Calculated properties

Ni3B (Pnma) (-2.4% uniaxial strain along [010]) was studied in r²SCAN, where its calculated electronic band gap equals 0.00 eV. Measurements on unstrained Ni3B (Pnma) find a band gap of 0 eV (a metal, no gap).

Within PET-OMAD-S (machine-learned potential), TeSe3 (P4/mmm) (+0.8% uniaxial strain along [001]) (remark: without LO-TO splitting) is found to have an ω_max(Γ) of 146 1/cm.

InSc3O6 (R-3) was studied in r²SCAN+D3(BJ)-ATM (remark: doubtful), where its reciprocal of the direction-averaged inverse hole effective mass equals 1.677 m₀.

LaScSi (I4/mmm) was studied in LDA, where its electronic DOS in a window of about ±0.2 eV centered on the Fermi energy equals 1.258 states/eV per atom.